Calculated properties

## dangling bond on Si back-bonded to one Ge, one O and one Si near the interface between SiO$_2$ and Si$_{0.5}$Ge$_{0.5}$(001) strained to the Si lattice, depth in Si$_{0.5}$Ge$_{0.5}$ = 0.7 Å, relative to interface 2
HISS results
remark: one site in one model; the same calculation in HSE06 failed its lab check on Si and SiC
spacing of the (q/q−1) and (q+1/q) charge transition levels, U_eff = ε(q/q−1) − ε(q+1/q), at q = 0: 1.01 eV

## interstitial oxygen in amorphous indium gallium zinc oxide (In:Ga:Zn = 1:3:6), mean value over the sites
HSE06 (relaxed in HSE06) results
remark: a learned potential made the glass; not checked against measurements, and a related check on crystals missed
effective correlation energy U_eff: -0.88 eV

## interstitial C near the interface of SiO2 on the polar faces of 4H-SiC, 2.2 Å into the amorphous SiO2 from interface 2, the C face, (000-1), of 4H-SiC against SiO2, bonded to 2 O + 1 Si at charge +2, bonded to 1 O + 2 Si at charge -2
DFT-HSE06 results
remark: one site in one model; includes a wider rearrangement of the stack; this method missed its lab check
spacing of the (q/q−1) and (q+1/q) charge transition levels, U_eff = ε(q/q−1) − ε(q+1/q), at q = +1: -0.09 eV
spacing of the (q/q−1) and (q+1/q) charge transition levels, U_eff = ε(q/q−1) − ε(q+1/q), at q = 0: 2.36 eV
spacing of the (q/q−1) and (q+1/q) charge transition levels, U_eff = ε(q/q−1) − ε(q+1/q), at q = -1: 1.10 eV

## self-trapped-hole peroxide state (q = +2) in amorphous In$_2$O$_3$, within a few Å of an O site at E$_V$, initial d(O–In) = 2.03, 2.07, 2.07 Å
HISS results
remark: a learned potential made the glass; not checked against measurements, and a related check on crystals missed; a single hole may be bound too weakly; one site in one model
effective correlation energy U_eff: -1.00 eV

## interstitial oxygen in amorphous gallium zinc oxide (Ga:Zn = 5:1), site optimized at q = 0 to a peroxide unit, with Ga neighbors 1.94 and 2.03 Å from one O and 1.91 and 2.08 Å from the other
DFT-r2SCAN results
remark: a learned potential made the glass; not checked against measurements, and a related check on crystals missed; a single hole may be bound too weakly; one site in one model; a lower form of another sort isn't counted
effective correlation energy U_eff: -0.54 eV

## Ga dangling bond back-bonded to three As atoms near the HfO$_2$/GaAs(110) interface, lower GaAs (110) face against HfO$_2$, interface 2, 0.9 Å into GaAs
DFT-r2SCAN results
remark: one site in one model; the same calculation in HSE06 failed its lab check on Si and SiC
spacing of the (q/q−1) and (q+1/q) charge transition levels, U_eff = ε(q/q−1) − ε(q+1/q), at q = 0: 0.09 eV

## substitutional N on the O site in amorphous In-Zn-O (In:Zn = 5:1), O site originally coordinated by Zn (1.90 Å) and two In (2.09 and 2.22 Å)
HISS results
remark: a learned potential made the glass; not checked against measurements, and a related check on crystals missed; a single hole may be bound too weakly; one site in one model
effective correlation energy U_eff: 0.64 eV

## interstitial O in amorphous In-Ga-Zn oxide (In:Ga:Zn = 2:3:1), at a site where it rests at charge 0 as a peroxide ion, with O bonded to Ga at 1.95 Å, In at 2.11 Å, and O bonded to Ga at 2.09 Å, In at 2.17 Å, In at 2.27 Å
DFT-r2SCAN results
remark: a learned potential made the glass; not checked against measurements, and a related check on crystals missed; a single hole may be bound too weakly; one site in one model; a lower form of another sort isn't counted
effective correlation energy U_eff: -0.73 eV

## substitutional N on the O site in amorphous In-Ga-O (In:Ga = 1:5), at the oxygen site bound to gallium at 1.87 and 1.94 Å and to indium at 2.16 Å before defect formation
DFT-r2SCAN results
remark: a learned potential made the glass; not checked against measurements, and a related check on crystals missed; a single hole may be bound too weakly; one site in one model; includes a lasting rearrangement of the glass
effective correlation energy U_eff: -0.03 eV

## S vacancy near the interface between amorphous HfO$_2$ and monolayer WS$_2$, HfO$_2$ on top, distance 1.5 Å from interface 2 into the WS$_2$ monolayer, site bonded to 3 W atoms
TASK results
remark: one site in one model; the same calculation in HSE06 missed its lab check
spacing of the (q/q−1) and (q+1/q) charge transition levels, U_eff = ε(q/q−1) − ε(q+1/q), at q = -1: 0.59 eV

## V_O near the a-Al$_2$O$_3$/a-InGaZnO$_4$ interface, 2.0 Å from interface 1 in a-Al$_2$O$_3$, coordinated by 2 Al and 1 In
TASK results
remark: one site in one model; a lower structure may be missing; the same calculation in HSE06 missed its lab check
spacing of the (q/q−1) and (q+1/q) charge transition levels, U_eff = ε(q/q−1) − ε(q+1/q), at q = +1: -1.16 eV

## N on O's site in amorphous In-Ga-Zn oxide (In:Ga:Zn = 2:2:1), at an O site originally bonded to Ga at 1.82 Å, Ga at 1.86 Å, Zn at 1.95 Å
DD-PBE0 results
remark: a learned potential made the glass; not checked against measurements, and a related check on crystals missed; a single hole may be bound too weakly; one site in one model
effective correlation energy U_eff: 0.91 eV

## N on O's site in amorphous In-Zn oxide (In:Zn = 1:1), at an O site originally bonded to Zn at 1.93 Å, In at 2.11 Å, In at 2.13 Å, In at 2.62 Å
HISS results
remark: a learned potential made the glass; not checked against measurements, and a related check on crystals missed; a single hole may be bound too weakly; one site in one model
effective correlation energy U_eff: 0.40 eV

## an interstitial O2 molecule in amorphous In-Ga-Zn oxide (In:Ga:Zn = 2:1:1), at a site beside a void where it rests at charge 0 as a triplet O2 molecule, with O bonded to In at 2.54 Å, In at 2.57 Å, and O bonded to no metal
HISS results
remark: a learned potential made the glass; not checked against measurements, and a related check on crystals missed; one site in one model; includes a lasting rearrangement of the glass
effective correlation energy U_eff: 0.09 eV

## substitutional N on the O site in amorphous In-Ga-O (In:Ga = 2:1), mean value over the sites
HSE06 (relaxed in HSE06) results
remark: a learned potential made the glass; not checked against measurements, and a related check on crystals missed
effective correlation energy U_eff: -0.08 eV

## H_i near the interfaces of the HfO$_2$/SiO$_2$/Si(001) stack, interface 1 (upper (001) face of Si, against SiO$_2$), 0.2 Å deep in Si, 2 bonded Si neighbours when charged +1, 1 when charged -1
DFT-HSE06 results
remark: one site in one model; this method missed its lab check
spacing of the (q/q−1) and (q+1/q) charge transition levels, U_eff = ε(q/q−1) − ε(q+1/q), at q = 0: 0.22 eV

## interfacial Ge dangling bond (O₂Ge back-bonds) at the Ge(001)/GeO$_2$ interface, structural model 2, 1.2 Å into the a-GeO$_2$ from interface 1
DFT-HSE06 results
remark: one site in one model; this method missed its lab check
spacing of the (q/q−1) and (q+1/q) charge transition levels, U_eff = ε(q/q−1) − ε(q+1/q), at q = 0: -0.23 eV

## interstitial O in amorphous In-Ga-Zn oxide (In:Ga:Zn = 3:1:1), at a site where it rests at charge 0 as a peroxide ion, with O bonded to In at 2.19 Å, In at 2.25 Å, and O bonded to Zn at 2.05 Å, In at 2.23 Å
DFT-r2SCAN results
remark: a learned potential made the glass; not checked against measurements, and a related check on crystals missed; a single hole may be bound too weakly; one site in one model; includes a lasting rearrangement of the glass
effective correlation energy U_eff: -0.51 eV

## an interstitial O2 molecule in amorphous InGaZnO4 of low density (5.24 g/cm³), at a site beside a void where it rests at charge 0 as a triplet O2 molecule, with O bonded to no metal, and O bonded to Zn at 2.40 Å
HISS results
remark: a learned potential made the glass; not checked against measurements, and a related check on crystals missed; one site in one model
effective correlation energy U_eff: 0.62 eV

## interstitial H near the interface of SiO2 on Si(001) under 1.5% biaxial compression, depth of 5.7 Å in amorphous SiO$_2$ from interface 1, 1 O neighbor(s) in charge state +1, 1 Si neighbor(s) in charge state -1
HISS results
remark: one site in one model; the same calculation in HSE06 missed its lab check
spacing of the (q/q−1) and (q+1/q) charge transition levels, U_eff = ε(q/q−1) − ε(q+1/q), at q = 0: -1.12 eV

## interstitial O in amorphous In-Ga-Zn oxide (In:Ga:Zn = 4:2:3), at a site where it rests at charge 0 as a peroxide ion, with O bonded to Ga at 1.96 Å, Zn at 2.07 Å, and O bonded to Zn at 2.19 Å, In at 2.29 Å, In at 2.37 Å
DFT-r2SCAN results
remark: a learned potential made the glass; not checked against measurements, and a related check on crystals missed; a single hole may be bound too weakly; one site in one model
effective correlation energy U_eff: -0.35 eV

## interstitial oxygen in amorphous indium gallium zinc oxide (In:Ga:Zn = 2:1:2), local structure when q = 0: peroxide unit, O–Ga/O–In = 2.05/2.24 Å for one O and 1.91/2.21 Å for the other
DFT-HSE06 results
remark: a learned potential made the glass; not checked against measurements, and a related check on crystals missed; a single hole may be bound too weakly; one site in one model
effective correlation energy U_eff: -0.45 eV

## N occupying the oxygen site in amorphous 1:3:2 In-Ga-Zn oxide, O site originally coordinated by Ga (1.85 Å) and two In (2.09 and 2.09 Å)
DD-PBE0 results
remark: a learned potential made the glass; not checked against measurements, and a related check on crystals missed; a single hole may be bound too weakly; one site in one model
effective correlation energy U_eff: -0.06 eV

## an O vacancy near the interface of Al2O3 on 4H-SiC(0001), 1.8 Å into the amorphous Al2O3 from interface 2, the C face, (000-1), of 4H-SiC against Al2O3, at a site bonded to 3 Al
DFT-HSE06 results
remark: one site in one model; not converged with the cell's size; this method missed its lab check
spacing of the (q/q−1) and (q+1/q) charge transition levels, U_eff = ε(q/q−1) − ε(q+1/q), at q = -1: 0.48 eV

## N occupying the oxygen site in amorphous 1:1:2 In-Ga-Zn oxide, former O site (originally 3 × Zn at 1.93/2.01/2.11 Å, 1 × In at 2.08 Å)
HISS results
remark: a learned potential made the glass; not checked against measurements, and a related check on crystals missed; a single hole may be bound too weakly; one site in one model
effective correlation energy U_eff: 0.66 eV

## substitutional N on the O site in amorphous In-Ga-O (In:Ga = 1:2), at the oxygen site bound to gallium at 1.89 and 2.10 Å and to indium at 2.21 and 2.24 Å prior to defect formation
DFT-HSE06 results
remark: a learned potential made the glass; not checked against measurements, and a related check on crystals missed; a single hole may be bound too weakly; one site in one model
effective correlation energy U_eff: -0.52 eV

## O vacancy near the o-Hf$_{0.5}$Zr$_{0.5}$O$_2$(100)/a-SiO$_2$ interface, layer: amorphous SiO$_2$, distance from interface 2: 2.1 Å, bonded atoms: 2 Si
TASK results
remark: one site in one model; not converged with the cell's size; the same calculation in HSE06 missed its lab check
spacing of the (q/q−1) and (q+1/q) charge transition levels, U_eff = ε(q/q−1) − ε(q+1/q), at q = +1: -1.88 eV

## a Ge vacancy near the interface of SiO2 on Si0.75Ge0.25(001) strained to Si, 2.1 Å into the Si0.75Ge0.25 from interface 1, at a site bonded to 1 Ge + 3 Si
TASK results
remark: one site in one model; the defect moves or rebonds away from this site; includes a wider rearrangement of the stack; a lower state of another sort isn't counted; the same calculation in HSE06 missed its lab check
spacing of the (q/q−1) and (q+1/q) charge transition levels, U_eff = ε(q/q−1) − ε(q+1/q), at q = 0: 0.38 eV
spacing of the (q/q−1) and (q+1/q) charge transition levels, U_eff = ε(q/q−1) − ε(q+1/q), at q = -1: 0.42 eV

## V_O near the Al$_2$O$_3$/Si(001) interface, 5.4 Å into the amorphous Al$_2$O$_3$ film, measured from interface 1 (top (001) surface of Si in contact with Al$_2$O$_3$), site with 4-fold coordination to Al
DFT-r2SCAN results
remark: one site in one model; not converged with the cell's size; a lower structure may be missing; the same calculation in HSE06 missed its lab check
spacing of the (q/q−1) and (q+1/q) charge transition levels, U_eff = ε(q/q−1) − ε(q+1/q), at q = +1: -0.83 eV

## interstitial oxygen in amorphous indium zinc oxide (In:Zn = 1:5), O_a–O_b peroxo species when q = 0, r(O_a–Zn) = 2.05 Å, r(O_a–In) = 2.39 Å, r(O_b–Zn) = 2.03, 2.22 Å
DFT-r2SCAN results
remark: a learned potential made the glass; not checked against measurements, and a related check on crystals missed; a single hole may be bound too weakly; one site in one model
effective correlation energy U_eff: -0.69 eV

## interstitial oxygen in amorphous indium zinc oxide (In:Zn = 1:2), site optimized at q = 0 to a peroxide unit, with Zn neighbors 2.04, 2.05 and 2.11 Å from one O and 2.01 and 2.02 Å from the other
DFT-HSE06 results
remark: a learned potential made the glass; not checked against measurements, and a related check on crystals missed; a single hole may be bound too weakly; one site in one model
effective correlation energy U_eff: -0.79 eV

## interstitial oxygen in amorphous indium gallium zinc oxide (In:Ga:Zn = 10:1:1), at a site where it rests at charge 0 as a peroxide ion, with O bonded to Ga at 1.86 Å, In at 2.40 Å, and O bonded to Zn at 2.19 Å, In at 2.20 Å, In at 2.22 Å
DFT-HSE06 results
remark: a learned potential made the glass; not checked against measurements, and a related check on crystals missed; a single hole may be bound too weakly; one site in one model
effective correlation energy U_eff: 0.33 eV